Calculated properties

DFT (PBE) gives a neutral oxygen vacancy (V_O) (site 3 of 3) in GeSi2O6 [C2, no. 5] (relative to the pure elements, supercell of 36 atoms) (remark: doubtful: it includes the strain energy of another functional's geometry) an energy of formation of 3.88 eV.
SevenNet-l3i5 (machine-learned potential) gives platinum-site cobalt (Co_Pt) in HfPtSi [Pnma, no. 62] (site fraction 1/8) a substitution energy of 0.72 eV.